R-stacked bilayer MoSe₂ halfway between the AbA BcB and AbA CaC stackings, ε_biaxial = -1%, registry given bottom first, anions in caps by rev-vdW-DF2 (remark: not checked against measurements; sensitive to the choice of valence shells) => energy relative to AbA BcB stacking 16.54 meV per unit cell, interlayer spacing between the facing atomic planes 3.295 Å
bilayer of MoSSe (S-Mo-Se from the bottom) midway between AbA BcB and AbA CaC stacking, atomic planes listed from the bottom, A/B/C for anions and a/b/c for cations by DFT-LDA (remark: not checked against measurements) => energy relative to AbA BcB stacking 25.37 meV per unit cell, interlayer spacing between the facing atomic planes 3.111 Å, electrostatic potential step (vacuum above minus below) 1323.0 mV
a bilayer of WSSe (S-W-Se from the bottom) with its upper layer shifted 5/12 of the cell's long diagonal from AbA AbA stacking, sites lettered from the bottom, anions in capitals, AbA BcB is at 1/3 by r2SCAN+rVV10 (remark: not checked against measurements) => energy relative to AbA BcB stacking 8.98 meV per unit cell, interlayer spacing between the facing atomic planes 3.254 Å, electrostatic potential step (vacuum above minus below) 1334.9 mV
R-stacked bilayer WSe₂ halfway between the AbA BcB and AbA CaC stackings, ε_biaxial = -4%, registry given bottom first, anions in caps by r2SCAN+rVV10 (remark: not checked against measurements) => energy relative to AbA BcB stacking 11.86 meV per unit cell, interlayer spacing between the facing atomic planes 3.437 Å